DFT results

Formula, System, Method, Remark, Harmonic vibrational frequency of the band's lowest mode [cm-1], max. harmonic freq. in the band [cm-1]
"SiO2 (amorphous, surface OH: 4.1 nm⁻²)", "band of the bend of CH bonded to two C and Hf (mixed with the C-C stretch of CH bonded to two C and Hf; the 4th highest in wavenumber of 6 such; 2 modes per cell) at the reacting site after the step O-H* + (O)2Hf(C5H5)(NMe2)* → (O)3Hf(C5H5)* + HNMe2 (earlier: HfCp(NMe2)3 binds at O-H and loses NMe2 as HNMe2, then the grafted group loses NMe2 as HNMe2 to another O-H), 1.5 nm² cell", r2SCAN+rVV10, "such values missed their lab check in r2SCAN+rVV10; one small patch, and a learned potential made the glass; the product may have lower forms", 1031, 1037